Simulation summary

Calculations on a regular Ga-O bond near the interface of amorphous HfO2 on amorphous InGa3Zn2O8 (2.2 Å into the amorphous InGa3Zn2O8 from interface 1, total charge 0, reaction: Ga-O + HF → Ga-F + H-O) with RPBE (remark: one path at one site in one model; the bonds that change differ from those named; an end point may not be fully relaxed; the path dips below its end; the products have a lower arrangement; not checked against measurements) yield an energy of the final state relative to the neutral site alone and HF in the gas of 1.00 eV.

With RPBE, we obtain for near-interfacial oxygen vacancy in the GeO2/Ge(001) system (0.6 Å into the amorphous GeO2 from interface 1, total charge 0, reaction: Ge-Ge + HF → Ge-F + H-Ge) (remark: one path at one site in one model; the bonds that change differ from those named; may include a change elsewhere in the stack; the products have a lower arrangement; not checked against measurements) an energy of the final state relative to the neutral site alone and HF in the gas of -0.34 eV.

Calculations on an ordinary bond between two Si atoms near the boundary between SiO2 and Si0.75Ge0.25(001) epitaxially strained to Si (1.6 Å into the Si0.75Ge0.25 from interface 1, total charge 0, reaction: Si-Si + HF → Si-F + H-Si) with r²SCAN (remark: one path at one site in one model; the products have a lower arrangement; not checked against measurements) yield an energy of the final state relative to the neutral site alone and HF in the gas of -0.01 eV.

Calculations on a regular Si-O bond near the interface of amorphous HfO2 on amorphous SiO2 (1.3 Å into the amorphous SiO2 from interface 1, total charge 0, reaction: Si-O + HF → Si-F + H-O) with r2SCAN+rVV10 (remark: one path at one site in one model; an end point may not be fully relaxed; not checked against measurements) yield an energy of the final state relative to the neutral site alone and HF in the gas of 0.91 eV.

With RPBE, we obtain for a regular indium–oxygen bond near the interface of amorphous SiO2 deposited on amorphous InGaZnO4 (model 2) (0.4 Å into the amorphous SiO2 from interface 1, total charge 0, reaction: In-O + HF → In-F + H-O) (remark: one path at one site in one model; the bonds that change differ from those named; the end is hardly a minimum; not checked against measurements) an energy of the final state relative to the neutral site alone and HF in the gas of 1.66 eV.

Calculations on a regular Si-Si bond near the interface of SiO2 on Si0.5Ge0.5(001) strained to Si (1.6 Å into the Si0.5Ge0.5 from interface 1, total charge 0, reaction: Si-Si + HF → Si-F + H-Si) with RPBE (remark: one path at one site in one model; the products have a lower arrangement; not checked against measurements) yield an energy of the final state relative to the neutral site alone and HF in the gas of 0.60 eV.

With HISS, we obtain for a vacant O site near the interface of the HfO2/SiO2 stack on the (001) face of Si (2.6 Å into the amorphous SiO2 from interface 1, the upper (001) face of Si against SiO2, total charge 0, reaction: among the atoms of Si-Si + HF, a step that breaks F-H and forms Hf-O, O-Hf, Si-H and Si-F) (remark: one path at one site in one model; not checked against measurements) an energy of the final state relative to the neutral site alone and HF in the gas of -3.60 eV.